Computed values

formula  space group  case  functional  remark  result
monoclinic RuTa$_2$Si$_2$  C2/m  Si-site Ge (Ge$_{Si}$), site fraction 1/12  MS0  -  calculated gap between filled and empty levels 0.000 eV
orthorhombic AlCuPt$_2$  Pmmm  -  HSEsol  -  bulk modulus 225 GPa
CaMgIn  P31m  neutral Ar interstitial, 27-atom cell  r2SCAN meta-GGA  -  largest shift of a host atom 1.165 Å
orthorhombic IrAsTe  Pmn2$_1$  -  r2SCAN meta-GGA  -  calculated band gap 0.20 eV
Cu7Al3  C2/m  -  HISS  -  calculated band gap 0.00 eV
monoclinic Mo$_2$Sc$_2$C$_3$ (001)  C2/m  film 10.3 angstroms in thickness  r2SCAN meta-GGA  -  work function 4.00 eV
tetragonal In$_3$MgSr (100)  I-4m2  film 9.3 angstroms in thickness  DFT (PBEsol)  -  work function 3.67 eV
tetragonal ZnAg$_4$Sc$_5$ (101)  P4/mmm  film 6.6 angstroms in thickness  SOGGA  -  work function 3.41 eV
CaZnAsCl  R-3m  sheet, 2 layers  rVV10  -  electron effective mass 0.08 m_e
triclinic ordered In$_{0.875}$Ga$_{0.125}$As$_{0.125}$Sb$_{0.875}$  P1  neutral vacancy on the In sublattice (V$_{In}$) (site 5 of 7), simulation box of 48 atoms  BEEF-vdW  doubtful: the moment doesn't fit the electron count, so bands are partly filled on this k-mesh  net spin moment of the cell 0.616 μB; largest spin moment on one atom 0.050 μB
tetragonal ordered CaCd$_{0.5}$Hg$_{0.5}$Ge  P-4m2  -  HSE06 hybrid DFT  -  density of states within about 0.4 eV of the Fermi level 0.181 states/eV per atom
monoclinic CoNbHfSi$_2$  C2/m  -  r2SCAN meta-GGA  -  formation energy -0.76 eV/atom
cubic Ir$_2$FeMg  Fm-3m  neutral vacancy on the Fe sublattice (V$_{Fe}$), simulation box of 32 atoms  DFT (PBEsol)  -  density of states within about 0.4 eV of the Fermi level 0.715 states/eV per atom; spin polarisation near the Fermi level 39.72 %; net spin moment of the cell 26.46 μB; largest spin moment on one atom 3.054 μB
A15 trichromium silicide  -  Si-site Sn (Sn$_{Si}$), site fraction 1/8  SCAN  -  density of states within about 0.4 eV of the Fermi level 0.672 states/eV per atom
monoclinic SbGaTe$_3$  P2$_1$/m  -  r2SCAN+D3(BJ)  -  formation energy -0.21 eV/atom
monoclinic Y$_6$P$_5$As  C2/m  -  HSE06 hybrid DFT  doubtful: it includes the strain energy of another functional's geometry  formation energy -1.86 eV/atom
NaTmS2  R-3m  -  LDA+U  -  density of states within about 0.4 eV of the Fermi level 0.894 states/eV per atom; spin polarisation near the Fermi level -55.81 %; largest spin moment on one atom 1.567 μB
tetragonal Ag$_6$GeSO$_8$  I4$_1$/amd  -  DFT (PBEsol)  -  formation energy -0.78 eV/atom
NaLi2AgI4  I-42m  -  PET-MAD-S 1.6+D3(BJ) (machine-learned potential)  -  bulk modulus 18 GPa
orthorhombic AuZr$_3$C  Cmcm  neutral H at an interstitial site (H$_{i}$), 30-atom cell, chemical potentials of the pure elements  HSE06 hybrid DFT  doubtful: it includes the strain energy of another functional's geometry  formation energy -0.91 eV
rhombohedral MgCaNa$_2$Br$_6$  R3  -  OFR2  -  electron effective mass 0.34 m_e
VSiSb  P4/nmm  Nb substituting for V, 1 in 8  HSE06 hybrid DFT  -  density of states within about 0.4 eV of the Fermi level 0.149 states/eV per atom
cubic GaNi$_2$Ta  Fm-3m  -  PBEsol+DMFT  -  largest lasting moment of a d shell in the paramagnet 0.057 μB; largest instantaneous moment of a d shell 1.019 μB; mass enhancement of the quasiparticles 1.200
tetragonal CoW$_2$ (101)  I4/mcm  film 9.2 angstroms in thickness  AM05  doubtful: it includes the strain energy of another functional's geometry  surface energy 3.98 J/m2